Simulation summary

delta′-dititanium nitride in No. 141, (101) face, film 11.2 angstroms in thickness / GGA-PBE (remark: doubtful: it includes the strain energy of another functional's geometry) / γ_surf: 2.4 J/m^2